Task: estimate the r2SCAN with a full core hole result for an O atom (neighbours In at 2.15 Å (which has 6 O), In at 2.17 Å (5 O), In at 2.28 Å (6 O), In at 2.37 Å (5 O); 2.5 Å from the defect) at an O vacancy (charge +2; the missing O was bonded to 3 In; nearest metals In at 2.3 Å, In at 2.7 Å, In at 2.8 Å, Zn at 2.9 Å and Zn at 3.0 Å) in amorphous In-Zn oxide (In:Zn = 2:1) (1 eV broadening, energy scale calibrated to ZnO's measured peak) (remark: not checked against measurements; a learned potential made the glass; includes a lasting rearrangement of the glass).
Answer: peak cross-section of the O K-edge absorption (1st of 3 peaks) 0.93 Mb, peak cross-section of the O K-edge absorption (2nd of 3 peaks) 0.66 Mb and peak cross-section of the O K-edge absorption (3rd of 3 peaks) 0.81 Mb

Q: What does r2SCAN with a full core hole give for an O atom (neighbours In at 2.06 Å (which has 5 O), In at 2.08 Å (4 O), In at 2.09 Å (5 O)) in amorphous In-Zn oxide (In:Zn = 1:2) (defect-free, quenched sample 2, 1 eV broadening, energy scale calibrated to ZnO's measured peak) (remark: not checked against measurements; a learned potential made the glass)?
A: The peak cross-section of the O K-edge absorption (1st of 2 peaks) is 1.03 Mb and the peak cross-section of the O K-edge absorption (2nd of 2 peaks) is 0.83 Mb.